Fe4Ni15Ge (P4/mmm, No. 123) was studied in r²SCAN, where its enthalpy of formation equals -0.15 eV/atom.
Within r2SCAN+U, CuZn(SO4)2 (P21/c, No. 14) is found to have an enthalpy of formation of -1.50 eV/atom.
Within r2SCAN+U, Li2MnHfO4 (I-4m2) is found to have an enthalpy of formation of -2.78 eV/atom.
VRh6Ga5 (Cmmm, No. 65) was studied in r²SCAN, where its enthalpy of formation equals -0.69 eV/atom.